DFT results

When the band of the antisymmetric deformation of CH3 bonded to C (6 modes per cell) at the reacting site before the step O-SiH2(NHtBu)* + H2O → O-SiH2(OH)* + tBuNH2 (earlier: SiH2(NHtBu)2 binds at O-H and loses NHtBu as tBuNH2) on amorphous InGaZnO4 with 6.9 OH per nm² (1.2 nm² cell) is calculated with rev-vdW-DF2 (remark: not checked against measurements; one small patch, and a learned potential made the glass), the integrated IR absorption intensity per cell, polarised along the surface normal is 11 km/mol.
When the band of the rock of CH3 bonded to C (mixed with the skeletal bend at N bonded to two C and Hf; the 7th highest in wavenumber of 7 such; one mode per cell) at the reacting site after the step O-H* + Hf(NEt2)4 → O-Hf(NEt2)3* + HNEt2 on (101) surface of α-cristobalite SiO<sub>2</sub> with 4.9 Q³ silanols/nm² (1.6 nm² surface cell) is calculated with rev-vdW-DF2 (remark: not checked against measurements; the product may have lower forms; less sure, as it couples to atoms that were held), the integrated IR absorption intensity per cell, polarised along the surface normal is 0.1 km/mol.
We ran DFT-PBEsol on the band of the Si-N stretch of NH2 bonded to Si (2 modes per cell) at the reacting site after the step N-H* + SiPh(OMe)3 → N-SiPh(OMe)2* + MeOH on β-Si<sub>3</sub>N<sub>4</sub>(0001) with 6.0 NH<sub>2</sub>/nm² and 6.0 NH/nm² (1.5 nm² surface cell) (remark: not checked against measurements; the product may have lower forms; rough, from few k-points) and found that its sum of the two in-plane components of the infrared intensity per cell is 220 km/mol.
When the band of the wag of BH2 bonded to two Ge (one mode per cell) at the reacting site after the step BH3(g) → BH2* + H* (at the two atoms of one dimer (bare Ge and bare Ge)) on clean, 2×1-reconstructed (001) face of silicon (2.4 nm² surface cell) is calculated with rev-vdW-DF2 (remark: not checked against measurements; the product may have lower forms), the integrated IR absorption intensity per cell, polarised along the surface normal is 1.0 km/mol.
When the band of the symmetric C-H stretch of CH3 bonded to Al and Ru (one mode per cell) at the reacting site after the step AlMe3 → AlMe2* + Me* on uncovered (0001) face of ruthenium (1.0 nm² surface cell) is calculated with rev-vdW-DF2 (remark: not checked against measurements; the product may have lower forms), the integrated IR absorption intensity per cell, polarised along the surface normal is 0.0 km/mol.
When the band of the symmetric Mo-C stretch of CH2 bonded to three Mo (mixed with the rock of CH2 bonded to three Mo; 2 modes per cell) at the reacting site after the step Me* → CH2* + H* (earlier: Me is adsorbed alone) on uncovered (110) face of molybdenum (1.1 nm² surface cell) is calculated with rev-vdW-DF2 (remark: not checked against measurements; the product may have lower forms), the integrated IR absorption intensity per cell, polarised along the surface normal is 1.0 km/mol.
We ran rev-vdW-DF2 on the band of the O-H stretch of hydrogen-bonded OH bonded to two Al (the lower in wavenumber of 2 such; one mode per cell) at the reacting site after the step O-H* + SiPh(OMe)3 → O-SiPh(OMe)2* + MeOH on hydroxyl-terminated α-Al<sub>2</sub>O<sub>3</sub>(0001) (15.3 μ-OH/nm²) (1.4 nm² surface cell) (remark: not checked against measurements; the product may have lower forms) and found that its integrated IR absorption intensity per cell, polarised along the surface normal is 200 km/mol.